Calculated properties

crystal  space group  system  functional  remark  result
Y2(CN2)3  R-3c  hafnium substitutional on yttrium  DD-RSH-CAM  further charges may be stable  transition level (+1/-1) above E_v 5.29 eV; transition level (+1/-1) below E_c 1.46 eV; transition level (-1/-3) above E_v 6.13 eV; transition level (-1/-3) below E_c 0.62 eV
KTP-type KGeO(PO4)  -  arsenic substitutional on germanium, Wyckoff position 4a (0.25, 0.75, 0.81)  HSE  -  transition level (+1/-1) above E_v 3.85 eV; transition level (+1/-1) below E_c 1.79 eV
barium indium oxide Ba8In8O19  Cm  fluorine substitutional on oxygen, Wyckoff 4b, (x, y, z) = (0.28, 0.39, 0.22)  r2SCAN with HSE06 band edges  further charges may be stable  transition level (+1/-1) above E_v 2.15 eV; transition level (+1/-1) below E_c 0.36 eV
LaCuOSe  P4/nmm  zirconium substitutional on lanthanum  r2SCAN with HSE06 band edges  further charges may be stable  donor level (+1/0) above E_v 1.83 eV; donor ionization energy (+1/0) 0.89 eV
Cu3VTe3S  R3m  N on Te's site  r2SCAN with HSE06 band edges  -  acceptor ionization energy (0/-1) 0.06 eV; acceptor level (0/-1) below E_c 0.99 eV
pyrite-type SnO2  Pa-3  Sn vacancy  r2SCAN with HSE06 band edges  further charges may be stable  transition level (+4/+3) above E_v 1.04 eV; transition level (+4/+3) below E_c 1.53 eV; triple donor level (+3/+2) above E_v 1.27 eV; triple donor level (+3/+2) below E_c 1.30 eV; transition level (+2/0) above E_v 1.54 eV; transition level (+2/0) below E_c 1.03 eV
barium strontium oxide Ba3Sr4O7  Immm  erbium substitutional on strontium, crystallographic site 4i, (x, y, z) = (0, 0, 0.43)  HSE  4f levels left out  donor level (+1/0) above E_v 3.86 eV; donor ionization energy (+1/0) 0.00 eV
Bi2Se2S  Pnma  interstitial S  HSE  -  transition level (+2/0) above E_v 0.64 eV; transition level (+2/0) below E_c 0.90 eV; transition level (0/-2) above E_v 1.41 eV; transition level (0/-2) below E_c 0.12 eV
BaSO4  Pnma  Sr on Ba's site  DD-RSH-CAM  -  transition level (0/-2) above E_v 8.36 eV; transition level (0/-2) below E_c 2.30 eV
barium silver sulfide BaAg2S2  P-3m1  silver self-interstitial  DD-RSH-CAM  -  donor level (+1/0) above E_v 2.40 eV; donor ionization energy (+1/0) 0.01 eV
SrCuSbOSe2  P21/m  fluorine substitutional on oxygen  r2SCAN with HSE06 band edges  -  donor level (+1/0) above E_v 1.16 eV; donor ionization energy (+1/0) 0.70 eV; acceptor ionization energy (0/-1) 1.49 eV; acceptor level (0/-1) below E_c 0.37 eV
α-MoO3  Pnma  hydrogen interstitial  r2SCAN+rVV10 with HSE06 band edges  further charges may be stable  donor level (+1/0) above E_v 2.14 eV; donor ionization energy (+1/0) 1.14 eV
monoclinic LaTaO4  -  hydrogen interstitial  r2SCAN with HSE06 band edges  -  transition level (+1/-1) above E_v 4.11 eV; transition level (+1/-1) below E_c 0.92 eV
Ba3NF3  P21/m  Ba vacancy, site 2e at 0.22 0.25 0.92  r2SCAN with HSE06 band edges  further charges may be stable  double acceptor level (-1/-2) above E_v 0.75 eV; double acceptor level (-1/-2) below E_c 1.52 eV
lanthanum arsenide LaAs2  P21/c  tellurium substitutional on arsenic, site multiplicity 4, Wyckoff letter e, coordinates 0.46 0.15 0.67  HSE  -  donor level (+1/0) above E_v 0.39 eV; donor ionization energy (+1/0) 0.01 eV
ThNBr  P4/nmm  Br vacancy  HSE  further charges may be stable  donor level (+1/0) above E_v 2.93 eV; donor ionization energy (+1/0) 0.70 eV; acceptor ionization energy (0/-1) 3.59 eV; acceptor level (0/-1) below E_c 0.04 eV